{"formula": "lithium aluminum selenide", "sg": "#140", "xc": "HSE", "remark": "doubtful: it includes the strain energy of another functional's geometry", "energy of formation [eV per atom]": -1.09}
{"formula": "Ca2HfIr4Nb3", "sg": "#21", "xc": "r²SCAN", "density of states within about 0.2 eV of the Fermi level [states/eV per atom]": 0.360}